Computed values

Mg2MnCl6, chlorine-site sulfur (next to 1 Mg and 2 Mn) in a sheet, 1 in 18; vdW-DF-cx (remark: doubtful); valence band maximum below the vacuum level: 6.0 eV
CoCl3 in P-31m, sheet, 2 layers; HISS; calculated band-gap energy: 4.1 eV
ordered Ru2Si0.75Ge2.25 in P1; PET-MAD-S 1.6 (machine-learned potential) (remark: doubtful: the cells may differ in a second way, such as a distortion that only some of them made, so their differences needn't come from the stated change); formation enthalpy: -0.4 eV atom⁻¹
SrZnAsF(100) surface in P4/nmm, 6.1 Å film; DFT-r2SCAN; valence band maximum below the vacuum level: 3.6 eV
HgGa4As4Se in R3m, selenium-site bromine, 1 in 4; DFT (LDA) (remark: doubtful: it includes the strain energy of another functional's geometry); substitution energy: 0.0 eV
RuAl6 in Cmcm, ruthenium-site iron, 1 in 4; DFT-HSE06; substitution energy: 2.7 eV
Hf4ZrC5 in I4/mmm, neutral Hf vacancy (site 2 of 2), 50-atom cell; DFT-r2SCAN; density of states within about 0.4 eV of the Fermi energy: 0.212 states/eV per atom
KNaTl2O2 in Cm, (010) surface, 5.3 Å film; SOGGA (remark: doubtful: it includes the strain energy of another functional's geometry); surface energy σ: 0.4 J/m^2
Na2H4AlO4Cl in P4/nmm; BLYP; calculated widest gap in the density of states around EF: 4.772 eV; calculated E_gap (HOMO-LUMO): 4.772 eV
BaCuO2 in P3121; OFR2 (remark: doubtful: it includes the strain energy of another functional's geometry); formation enthalpy: -1.7 eV atom⁻¹
NaAg2Cl3 in I4/mmm, chlorine-site iodine (next to 5 Ag and 1 Na), 1 in 15; vdW-DF-cx (remark: doubtful: it includes the strain energy of another functional's geometry); substitution energy: 0.4 eV
Hf4SnC2Se in P-6m2, selenium-site chlorine, 1 in 4; DFT-HSE06; density of states within about 0.4 eV of the Fermi energy: 0.253 states/eV per atom
TiMo2, (110)-cut slab, about 11 Å thick; optB88-vdW; density of states within about 0.2 eV of the Fermi energy: 0.960 states/eV per atom
Y3ScAl4 in P4/mmm; DFT-r2SCAN; density of states within about 0.4 eV of the Fermi energy: 0.440 states/eV per atom
Cs2SrMnBr6 in P-3m1, neutral Sr interstitial, 30-atom cell; DFT-HSE06 (remark: doubtful: the moment doesn't fit the electron count, so bands are partly filled on this k-mesh); calculated widest gap in the density of states around EF: 1.969 eV; calculated E_gap (HOMO-LUMO): 0.000 eV; total magnetization of the cell: 13.25 μB; largest local magnetic moment (spin contribution): 4.489 μB
RhCoCu2Al6 in P3m1, neutral Co-on-Al antisite (next to 6 Al, 4 Cu and 1 Rh), 30-atom cell, from the pure elements; OFR2 (remark: doubtful: it includes the strain energy of another functional's geometry); energy of formation: 1.2 eV
IrIn2O6(001) surface in Pnnm, 8.7 Å film; DFT-HSE06; density of states within about 0.2 eV of the Fermi energy: 0.196 states/eV per atom
K2CdGeSe4(100) surface in I-42m, 4.0 Å film; DFT-HSE06; surface energy σ: 0.2 J/m^2
Ag2SnSe3, (010)-cut slab, about 13 Å thick ({110} on the underlying cubic axes); BEEF-vdW; density of states within about 0.2 eV of the Fermi energy: 0.068 states/eV per atom
La2PdSi3 in P6/mmm, neutral Pd vacancy, 24-atom cell; HSEsol; density of states within about 0.4 eV of the Fermi energy: 0.383 states/eV per atom
ZrCo3Si2 in C2/m, neutral hydrogen interstitial, 36-atom cell, from the pure elements; DFT-r2SCAN; energy of formation: 0.0 eV
BaSeS in Cc; DFT (LDA); electron effective mass: 0.25 m_e
Si7C5Ge2 in Imm2, germanium-site phosphorus, 1 in 4; r²SCAN+SOC; density of states within about 0.4 eV of the Fermi energy: 0.091 states/eV per atom
KIn2ClBr2 in I4/mmm; DFT-PBEsol; bulk modulus B: 21 GPa